Calculated properties

When an In–Be defect pair (InGa–BeGa) in gallium(III) nitride (charge 0, spin 1/2, about C1 symmetry, nucleus: Ga with 4 N at 1.93 to 1.96 Å, 1.94 Å from the atom with the most spin) is calculated with HSE06 (remark: the isotropic part lacks core polarization), the A_iso(⁶⁹Ga) is -95.9 MHz and the anisotropic part (A∥ − a_iso)/2 of the ⁶⁹Ga hyperfine interaction is -0.61 MHz.
When Ga on the P site (GaP) in gallium(III) phosphide (charge 0, spin 1, about C3v symmetry, nucleus: Ga with 4 Ga at 2.35 to 2.50 Å, part of the defect and with the most spin) is calculated with DD-PBE0 on HSE06 geometries (remark: the ground state is unsure; the isotropic part lacks core polarization), the A_iso(⁶⁹Ga) is -70.0 MHz and the anisotropic part (A∥ − a_iso)/2 of the ⁶⁹Ga hyperfine interaction is -42.9 MHz.
We ran DD-PBE0 on HSE06 geometries on Mn on Ga's site in β-Ga2O3 (C2/m) (charge -1, spin 5/2, on the Ga site with 6 O at a mean 2.00 Å, about Cs symmetry, nucleus: Ga with 4 O at 1.80 to 1.87 Å, 3.37 Å from the atom with the most spin, mean of 2 alike) (remark: the isotropic part lacks core polarization) and found that its A_iso(⁶⁹Ga) is 8.36 MHz and its anisotropic part (A∥ − a_iso)/2 of the ⁶⁹Ga hyperfine interaction is 0.50 MHz.
When a Ga–Cl defect pair (GaZr–ClO) in monoclinic zirconium dioxide (charge -1, spin 1/2, on the O site with 3 Zr at a mean 2.09 Å, about C1 symmetry, nucleus: Ga with 5 O at 1.90 to 2.11 Å and 1 Cl at 2.34 Å, part of the defect, 4.63 Å from the atom with the most spin) is calculated with r²SCAN on HSE06 geometries (remark: this charge is never the stable one; the isotropic part lacks core polarization; in a test radical the isotropic part was over 25% off the all-electron value), the A_iso(⁶⁹Ga) is 3.41 MHz and the anisotropic part (A∥ − a_iso)/2 of the ⁶⁹Ga hyperfine interaction is -0.09 MHz.
We ran DD-PBE0 on HSE06 geometries on a vacancy–C defect pair (VAs–CAs) in gallium(III) arsenide (charge +1, spin 1/2, about Cs symmetry, nucleus: Ga with 3 As at 2.41 Å, 4.27 Å from the atom with the most spin, mean of 2 alike) (remark: this charge is never the stable one; the isotropic part lacks core polarization) and found that its A_iso(⁶⁹Ga) is 29.8 MHz and its anisotropic part (A∥ − a_iso)/2 of the ⁶⁹Ga hyperfine interaction is 20.8 MHz.
We ran PBEsol on HSE06 geometries on a S–Ga defect pair (SO–GaSi) in quartz (silicon dioxide) (P3₂21) (charge 0, spin 1/2, about C1 symmetry, nucleus: Ga with 3 O at 1.76 to 1.79 Å and 1 S at 2.34 Å, part of the defect, 2.34 Å from the atom with the most spin) (remark: the isotropic part lacks core polarization) and found that its A_iso(⁶⁹Ga) is -44.0 MHz and its anisotropic part (A∥ − a_iso)/2 of the ⁶⁹Ga hyperfine interaction is -1.72 MHz.